Computed values

r2SCAN+rVV10 run on NiS(022̄1) (R3m)/XeF₃(101̄) (P2₁/c) stack (remark: this method failed a lab check: work of separation) finished: interfacial work of separation = 1.03 J m-2
r2SCAN+rVV10 run on Al-terminated Ti₂AlN(0001) (211 MAX structure)–Ta(110) interface finished: interfacial work of separation = 4.07 J m-2, min(W_sep, 2γ_metal) = 4.07 J m-2, Young contact angle θY = 64.9 degrees, equilibrium interfacial distance d0 = 2.24 Å
r2SCAN+rVV10 run on P63/mmc WSe2(0001) on R-3m Ge4As2Te7(0001) finished: interfacial work of separation = 0.293 J m-2, minimum atom–atom distance between film and substrate = 3.64 Å, interface dipole barrier = -0.00228 eV
r2SCAN+rVV10 run on MgSe(100) (Fm3̄m)/FeS₂(100) (Pa3̄) stack finished: interfacial work of separation = 1.14 J m-2, minimum atom–atom distance between film and substrate = 2.49 Å, interface dipole barrier = -0.759 eV
r2SCAN+rVV10 run on CdSe(111)A (F4̄3m)/NiTiO₃(0001) (R3̄) stack finished: interfacial work of separation = 0.880 J m-2, minimum atom–atom distance between film and substrate = 2.34 Å, interface dipole barrier = 0.0575 eV
r2SCAN+rVV10 run on La₂Zr₂O₇(110) (Fd3̄m)/TiO₂(100) (P4₂/mnm) stack finished: interfacial work of separation = 0.978 J m-2, minimum atom–atom distance between film and substrate = 1.80 Å, interface dipole barrier = -1.89 eV
r2SCAN+rVV10 run on LaZn(100) (Pm3̄m)/Sr₃SiO(010) (Pnma) stack, fit 3 (remark: this method failed a lab check: work of separation) finished: interfacial work of separation = 1.48 J m-2
r2SCAN+rVV10 run on YP(100) (Fm3̄m)/TaMoN(001) (P4/nmm) stack finished: interfacial work of separation = 1.21 J m-2, minimum atom–atom distance between film and substrate = 2.50 Å, junction contact potential = 1.27 eV
r2SCAN+rVV10 run on K₂Te(110) (Fm3̄m)/BeS(110) (F4̄3m) stack finished: interfacial work of separation = 0.496 J m-2, minimum atom–atom distance between film and substrate = 2.47 Å, interface dipole barrier = -1.49 eV
r2SCAN+rVV10 run on Sc₂C(011̄1) (P3̄m1)/CdS(101̄0) (P6₃mc) stack (remark: this method failed a lab check: work of separation) finished: interfacial work of separation = 1.64 J m-2
r2SCAN+rVV10 run on P21/c MoO2(10-1) on Fm-3m Li2S(110) (remark: this method failed a lab check: work of separation) finished: interfacial work of separation = 0.847 J m-2
r2SCAN+rVV10 run on Co₂FeAl(111) (Fm3̄m)/PtIn₂(111) (Fm3̄m) stack finished: interfacial work of separation = 2.65 J m-2, minimum atom–atom distance between film and substrate = 2.49 Å, junction contact potential = -0.317 eV
r2SCAN+rVV10 run on MgGeP₂(001) (I4̄2d)/BiSe₂(100) (C2/m) stack finished: interfacial work of separation = 1.23 J m-2, minimum atom–atom distance between film and substrate = 2.21 Å, interface dipole barrier = -0.475 eV
r2SCAN+rVV10 run on Na(100) (Im3̄m)/Pt(100) (Fm3̄m) stack finished: interfacial work of separation = 2.33 J m-2, minimum atom–atom distance between film and substrate = 2.77 Å, junction contact potential = -3.17 eV
r2SCAN+rVV10 run on RhSi(100) (P2₁3)/HfO₂(111̄) (P2₁/c) stack (remark: this method failed a lab check: work of separation) finished: interfacial work of separation = 1.17 J m-2
r2SCAN+rVV10 run on K(110) (Im3̄m)/HfRu(110) (Pm3̄m) stack finished: interfacial work of separation = 1.13 J m-2, minimum atom–atom distance between film and substrate = 3.19 Å, junction contact potential = -2.03 eV